Calculated properties

Compound & System & Theory & Remark & Bader charge of Rh (ground state) [e] & Bader charge of Rh (with the core hole, counting its charge) [e] \\
\hline
adsorbate-free Rh(111) & surface Rh atom (bonded to 9 Rh, and to C and Al of the adsorbate; 0.2 Å above the adsorbate-free surface's top heavy atom) beside reacted AlHMe2 (split into C2H6Al (on Rh) and H (on Rh)), θ = 1.01 nm⁻² & r2SCAN on r2SCAN+rVV10 geometries & other products may be lower & -0.17 & -0.24 \\